DFT results

HSE06 gives a V_O + NH complex near the a-HfO₂/a-In₂O₃ interface (in the amorphous HfO₂, 5.4 Å away from interface 1) (remark: one site in one model; a nearby site is lower; a lower state of another sort isn't counted; a lower structure may be missing; the passivant doesn't stay bonded at the defect; includes a wider rearrangement of the stack; not checked against measurements) a binding energy (positive if bound) relative to a free NH radical (charge +2 before and after) of 2.83 eV, a binding energy (positive if bound) relative to a free NH radical (Fermi level at the VBM of amorphous In2O3) of 5.62 eV and a binding energy (positive if bound) relative to a free NH radical (Fermi level at mid-gap of amorphous In2O3) of 3.58 eV.
r2SCAN gives a Ga atom (neighbours O at 1.83, 1.84, 1.84 and 1.89 Å; nearest metal Zn at 2.96 Å) in non-crystalline Ga-Zn oxide of metal composition Ga:Zn = 1:5 (no defects, quench #2) (remark: not checked against measurements; a learned potential made the glass) an initial-state Ga 1s binding-energy shift (relative to its element's mean in the defect-free film) of -0.21 eV.
r²SCAN+rVV10 gives a surface Rh atom (bonded to 9 Rh, and to Si of the adsorbate; level with the adsorbate-free surface's top heavy atom) beside intact adsorbed SiH(NMe2)3 on uncovered (111) face of rhodium (surface concentration Γ = 1.01 nm⁻²) (remark: partly dissociated, with a bond stretched by over 18%; at best metastable, as a reacted form is lower) a shortest bond length Rh-Rh of 2.64 Å, a longest bond length Rh-Rh of 2.76 Å and a bond length Rh-Si (to the adsorbate) of 2.29 Å.
rev-vdW-DF2 predicts that MoF adsorbed on Mo(110) precovered with 8.9 C per nm² (1.12 nm² cell) (remark: the surface itself rearranges; the layer rearranges into a higher form than its reference, and a lower one may exist; the layer has a lower arrangement that the search missed; may include a further rebuilding of the surface) has a shortest bond from adsorbate Mo to surface Mo of 2.73 Å and a Mo-F bond length within the adsorbate of 1.88 Å.
HSE06 on r²SCAN geometries gives an In atom (bonded to 5 O; 3.96 Å from the defect) at interstitial H (charge -1; as a hydroxyl; nearest metals Ga at 2.6 Å, In at 2.6 Å, In at 2.6 Å, In at 2.7 Å and In at 3.2 Å) in non-crystalline In-Ga oxide of metal composition In:Ga = 1:1 (remark: such values missed their lab check, which had only other elements; a learned potential made the glass; it may ionize in a larger cell; metals trap two of the electrons, and in HSE06 such forms are almost never as stable as charge +1) a quadrupole coupling C_Q of ¹¹⁵In of 460 MHz.
B2GP-PLYP-D3(BJ)//ωB97X-D3(BJ) gives the gas-phase ion-pair formation e⁻ + MoO(OH)2 → Mo(OH)2⁺ + O⁻ + e⁻ (remark: not checked against measurements; a ground state's spin is unsure) a thermochemical threshold energy at 0 K of 12.49 eV.
DD-r²SCAN gives a Va_In center in IGZO (P2/m, No. 10) (cations ordered, In site, first shell of 6 O with mean distance 2.19 Å, m_tot = 1 μB at q = 0 and 2 μB at q = -1, metastable (not lowest-energy) state at q = 0) (remark: may be a broken-symmetry spin state; one charge is never the lowest (negative U); other motions may carry the capture; from an extrapolated curve; such barriers missed their lab check, and real ones can be far lower) a Marcus capture barrier (electron capture at charge 0) of 0.38 eV.
LDA on r²SCAN+rVV10 geometries gives a shorted capacitor of polar (Pca21) Hf0.5Zr0.5O2 (001) between CoSi2(110) electrodes (8 cation planes thick, ordered alloy, fluorite-type CoSi2 strained to fit the film, abrupt single-domain model, polarization counted from cubic fluorite) (remark: the same calculation in r2SCAN+rVV10 missed its lab check; includes any change in the interface's bonding) a change in the electron barrier on polarization switching (pointing away from the electrode minus toward it) of -0.10 eV.